YScAgHg₃ in P1, #1; GAM (remark: doubtful: the cells may differ in a second way, such as a distortion that only some of them made, so their differences needn't come from the stated change); near-Fermi-level density of states (DOS, window half-width ≈ 0.4 eV) 0.580 states/eV per atom
Au₃GaSn in P2₁/m, #11, (010) face, 6.3 Å film; HSE12s+SOC (remark: doubtful: it includes the strain energy of another functional's geometry); E_surf 0.73 J/m²
NbFe₄B₂, (100)-oriented film, about 8 Å thick (on the ordered crystal's own axes); DFT-PBEsol; magnetization M 0.55 Bohr magnetons per atom
Ti3Ta3Ge4 in C2, neutral Ti vacancy (site 1 of 2), 30-atom cell; DFT-PBEsol; near-Fermi-level density of states (DOS, window half-width ≈ 0.4 eV) 0.499 states/eV per atom
La8Pt5AuPb2 in Fmm2; DFT (r2SCAN); formation enthalpy -1.05 eV per atom
Li₂NbO₃ in C2/m, #12, Mg substitutional on Li (Mg_Li) (site 3 of 3), 1 in 12; r2SCAN+D3(BJ)-ATM (remark: doubtful: it includes the strain energy of another functional's geometry); substitutional energy -0.12 eV
MnFeAl in P4/nmm, #129, (101) face, 10.7 Å film; MVS (remark: doubtful); workfunction 4.02 eV
BaMg₂AuAg in I4mm, #107; PBEsol+D3(BJ); near-Fermi-level density of states (DOS, window half-width ≈ 0.2 eV) 0.511 states/eV per atom
Sc₃TaCo₄ in P4/mmm, #123, neutral Sc-on-Ta antisite (Sc_Ta), 32-atom cell; PBEsol+DMFT; maximum long-time d-shell magnetic moment in the paramagnetic phase 0.394 Bohr magnetons; maximum short-time (τ = 0) d-shell moment 1.474 Bohr magnetons
MgRu2Ge2 in I4/mmm, (100) surface, 8.4 Å film; MS-B86bl (remark: doubtful: it includes the strain energy of another functional's geometry); E_surf 1.77 J/m²
In₆P₂As₃Sb in P2/m, #10, (110) face, 6.9 Å film; DFT-PBEsol; mean NN distance 2.591 angstrom; distance between the top and bottom atomic planes of the slab 6.375 angstrom; minimum distance between any two atoms 2.467 angstrom
Zn₂WO₄ in C2/c, #15, Ag substitutional on Zn (Ag_Zn), 1 in 8; DFT-PBEsol; substitutional energy 1.04 eV
Ta₄NiAl in P4/mcc, #124; DFT-PBEsol; near-Fermi-level density of states (DOS, window half-width ≈ 0.4 eV) 0.761 states/eV per atom
TiNb₂Mo₃ in Amm2, #38, (010) face, 9.1 Å film; DFT-PBEsol; workfunction 4.61 eV
ScMo₂Al₄ in I4/mmm, #139, neutral vacant Mo site (Va_Mo), 28-atom cell; DFT (r2SCAN); mean radial shift ⟨Δr⟩ of the defect's first neighbours (negative if inward) -0.026 angstrom; largest displacement magnitude among host-lattice atoms 0.085 angstrom
BaCuBiSe₃ in P2₁/m, #11, (010) face, 10.4 Å film; DFT (r2SCAN); E_surf 0.52 J/m²
Sc₃Au₂Zn₄ in C2/m, #12; DFT (r2SCAN); near-Fermi-level density of states (DOS, window half-width ≈ 0.4 eV) 0.531 states/eV per atom
Hf₃PdCu₂Zn₃ in P6̄2m, #189; DFT-PBEsol; density 11.36 g/cm^3; mean NN distance 2.626 angstrom; average distance from Hf to its 13 nearest neighbors 2.883 angstrom
cobalt(II) fluorosulfate in P3̄, #147, 2D sheet, 2 layers; HISS; directionally averaged hole effective mass (harmonic mean) 3.257 mₑ; largest single-site spin moment (m_max) 2.749 Bohr magnetons
NbMo₂S₂Se₄ in Cm, #8, 2D sheet, 1 layer; HSE06+D3(BJ); near-Fermi-level density of states (DOS, window half-width ≈ 0.2 eV) 0.352 states/eV per atom
RuGa2 in Fddd, Pb substituting for Ga, 1 in 32; DFT (r2SCAN); unit-cell edge length a 4.760 angstrom; cell parameter along the b axis 8.243 angstrom; unit cell dimension c 8.714 angstrom; mean distance between the dopant and its 10 nearest neighbours 2.785 angstrom; relative change in volume per atom 1.787 %
GaBN₂ in P4̄m2, #115; hybrid DFT (HSE06); calculated band-gap energy 4.41 eV
Sr₃Fe₂CoO₉ in P3̄m1, #164, La substitutional on Sr (La_Sr) (site 1 of 2), 1 in 9; hybrid DFT (HSE06) (remark: doubtful: the cells may be in different spin or electronic states, so their differences needn't come from the stated change); near-Fermi-level density of states (DOS, window half-width ≈ 0.4 eV) 0.085 states/eV per atom; spin polarisation near the Fermi level 98.11 %; net magnetic moment of the simulation cell (spin only) 34 Bohr magnetons; largest single-site spin moment (m_max) 3.580 Bohr magnetons
Ga₃Al₅N₇As in Cm, #8, neutral vacant N site (Va_N) (site 6 of 7), 32-atom cell; DFT (r2SCAN); near-Fermi-level density of states (DOS, window half-width ≈ 0.4 eV) 0.085 states/eV per atom